{"formula": "cubic YTiF6", "sg": "Fm-3m", "case": "ε_biax = +0.5% in the (110) plane", "xc": "DFT (r2SCAN)", "remark": "doubtful: the run may have ended in a false, metastable or unconverged electronic or spin state", "volume per atom [Å^3/atom]": 17.9}
{"formula": "orthorhombic SiSSe", "sg": "Ima2", "xc": "DSH+SOC", "computed band gap [eV]": 4.05}